Al2RhS6Sc (R-3) | LDA (remark: doubtful: it includes the strain energy of another functional's geometry) | energy of mixing from RhAl3S6 and RhSc3S6 in the R-3 structure: 28.12 meV/atom
TiMoN (P4/nmm) | PBEsol+DMFT | largest lasting moment of a d shell in the paramagnet: 0.066 μB | largest instantaneous moment of a d shell: 1.731 μB | mass enhancement of the quasiparticles: 1.127